First-principles data

ScAl3N4 (R3m), -0.75% biaxial strain in the (11-20) plane
functional: HSE06
mean atomic volume: 11.2 Å3/atom

Al5Ru2Co2Rh (P4/mmm)
functional: TM
remark: doubtful
DOS near E_F (about ±0.2 eV): 0.447 states/eV per atom

C10H8Br2F2N2Pd (P-1), at 0.5 GPa
functional: HSEsol
theoretical band gap E_g: 3.43 eV

In6NSb5 (Pmm2)
functional: vdW-DF
DOS near E_F (about ±0.4 eV): 0.154 states/eV per atom

Au2SnSb2 (R-3m), -1.5% biaxial strain in the (0001) plane
functional: r²SCAN
DOS near E_F (about ±0.2 eV): 0.449 states/eV per atom
avg. in-plane stress (+ = tension): -0.867 GPa

AgY2Mg (Fm-3m)
functional: r²SCAN
DOS near E_F (about ±0.2 eV): 0.928 states/eV per atom
average Fermi velocity: 3.435 10⁵ m/s
energy per atom referenced to the P4/mmm structure: 45.52 meV/atom

Cs2Au2HfSe4 (C222), on the lattice of Cs2Ag2HfSe4
functional: PET-OMat-S (machine-learned potential)
Voigt–Reuss–Hill shear modulus: 11.61 GPa
E_VRH: 28.81 GPa
Poisson's ratio ν_H in the Hill approximation: 0.240
polycrystalline longitudinal sound velocity: 2.304 km s⁻¹
speed of sound (shear waves, polycrystal): 1.347 km s⁻¹
Debye temperature Θ_D from the average sound velocity: 138.3 K

Li3PSe4 (Pmn2_1), -2.4% biaxial strain in the (010) plane
functional: r²SCAN
elastic strain energy: 3.497 meV/atom
avg. in-plane stress (+ = tension): -1.006 GPa